Within r2SCAN+rVV10, the (10-11) face of rhombohedral Li6O6RbTa (space group R-3m) is found to have a surface energy of 0.78 J/m². The (0 3 1) face of orthorhombic AlHf2Si2 (space group Immm) was studied in r2SCAN meta-GGA, where its surface energy equals 1.64 J/m².